DFT results

Pd-Cu-In compound Pd9CuIn2 [P4/mmm, No. 123], neutral point defect In_Pd (site 1 of 4), 24-atom supercell | HSE06 | N(E) within ~0.4 eV of EF 0.461 states/eV per atom
RuNi4Al5 [P4/m], neutral Al vacancy (14-fold site), 30-atom cell | r2SCAN | N(E) within ~0.4 eV of EF 0.461 states/eV per atom
Co-Ag-Cu compound Co3Ag4Cu5 [P3m1, No. 156] | LDA | N(E) within ~0.4 eV of EF 0.615 states/eV per atom | spin polarization around the Fermi energy -46.95 % | max. atomic spin moment ms 1.638 Bohr magnetons
Ti-Rh-Al compound TiRh4Al3 [P4/mmm, No. 123] | LDA | N(E) within ~0.4 eV of EF 0.576 states/eV per atom
HfCoSi [Pnma], W substituting for Hf, 25% W | AM05 | N(E) within ~0.4 eV of EF 0.603 states/eV per atom
Pd-In compound Pd3In [Pmmn, No. 59], point defect Zn_In, 1-in-8 replacement | HSE06 | N(E) within ~0.4 eV of EF 0.288 states/eV per atom
Mg4Pt2PdAu [R-3m], neutral Mg vacancy (14-fold site), 32-atom cell | PBEsol | N(E) within ~0.4 eV of EF 0.352 states/eV per atom
L12 TiPt3, point defect Ru_Ti, 1-in-8 replacement | HSE12s (remark: doubtful) | N(E) within ~0.4 eV of EF 0.270 states/eV per atom
Ba5LaO6 (barium lanthanum oxide) [C2/m, No. 12], neutral point defect V_Ba (site 3 of 3), 36-atom supercell | r2SCAN | N(E) within ~0.4 eV of EF 0.116 states/eV per atom
Sc3Si5 (scandium silicide) [P31m, No. 157], neutral point defect Sc_i, 24-atom supercell | HSEsol (remark: doubtful: the average over energy may be far from the value at the Fermi level itself, and can even change the other way) | N(E) within ~0.4 eV of EF 0.331 states/eV per atom
LiIrSn4 [Fmmm], Ag substituting for Li, 1 in 4 | PBEsol | N(E) within ~0.4 eV of EF 0.257 states/eV per atom
Sc-Ru-Al-Sn compound Sc3RuAl3Sn2 [P-62m, No. 189], point defect Lu_Sc, 1-in-9 replacement | rev-vdW-DF2 | N(E) within ~0.4 eV of EF 0.365 states/eV per atom